{"formula": "RbLiO", "sg": "P4/nmm", "xc": "DFT-LDA", "remark": "doubtful: it includes the strain energy of another functional's geometry", "ΔHf [eV atom⁻¹]": -1.60}
{"formula": "NiMo2", "sg": "I4/mcm", "xc": "r2SCAN meta-GGA", "ΔHf [eV atom⁻¹]": 0.10}
{"formula": "spinel CdGa2O4", "sg": "Fd-3m", "xc": "vdW-DF-C09", "ΔHf [eV atom⁻¹]": -1.86, "expt.": "formation enthalpy = -324.1 kcal/mol (298 K)"}
{"formula": "Ga2MnCr3", "sg": "P4mm", "xc": "MACE-MPA-0 (machine-learned potential)", "ΔHf [eV atom⁻¹]": -0.09}
{"formula": "Sc4S3O5", "sg": "Cm", "xc": "HSE06 hybrid DFT", "remark": "doubtful: it includes the strain energy of another functional's geometry", "ΔHf [eV atom⁻¹]": -2.54}
{"formula": "ZnLa2Ca", "sg": "P4mm", "xc": "PET-MAD-S 1.6 (machine-learned potential)", "ΔHf [eV atom⁻¹]": -0.12}
{"formula": "La2Y2PSbBi2", "sg": "P2/m", "xc": "optB88-vdW", "remark": "doubtful: it includes the strain energy of another functional's geometry", "ΔHf [eV atom⁻¹]": -1.21}
{"formula": "Li2Rb3I5", "sg": "Immm", "xc": "GGA-PBEsol", "ΔHf [eV atom⁻¹]": -1.53}
{"formula": "CdBe3Se2Te2", "sg": "R3m", "xc": "HSE06 hybrid DFT", "ΔHf [eV atom⁻¹]": -0.62}
{"formula": "Sn3Si2C3", "sg": "Fmm2", "xc": "WC", "remark": "doubtful: it includes the strain energy of another functional's geometry", "ΔHf [eV atom⁻¹]": 0.63}
{"formula": "SnHf2Se6", "sg": "R-3", "xc": "r²SCAN+D3(BJ)+SOC", "remark": "doubtful: it includes the strain energy of another functional's geometry", "ΔHf [eV atom⁻¹]": -1.13}
{"formula": "CuPd2Fe", "sg": "P4/mmm", "xc": "MACE-MPA-0 (machine-learned potential)", "ΔHf [eV atom⁻¹]": -0.10}
{"formula": "WCoAl5", "sg": "P4/mmm", "xc": "optB86b-vdW", "ΔHf [eV atom⁻¹]": -0.18}
{"formula": "SrBaB2Se5", "sg": "P1", "xc": "GGA-PBEsol", "ΔHf [eV atom⁻¹]": -0.91}
{"formula": "TiIrAl5", "sg": "P4/mmm", "xc": "HSE06 hybrid DFT", "ΔHf [eV atom⁻¹]": -0.63}
{"formula": "Al2InAsSb2", "sg": "P3m1", "xc": "MS2", "remark": "doubtful: it includes the strain energy of another functional's geometry", "ΔHf [eV atom⁻¹]": -0.22}